Computed values

compound & case & functional & remark & core-level C 1s binding-energy shift (relative to C bonded to H, C and N in gaseous imidazole, 1.37 and 1.37 Å from its heavy neighbours) [eV] \\
\hline
OH-terminated amorphous SiO2 (4.1 OH nm⁻²) & C atom (in a molecule with no bond to the surface; bonded to H, C and N; one of 2 alike) of intact adsorbed imidazole, coverage 0.69 × 10¹⁴ cm⁻² & HSE06 ΔSCF on r²SCAN+rVV10 geometries & not checked against measurements; one small patch, and a learned potential made the glass; the surface is metastable, as it has a lower form & -0.08 \\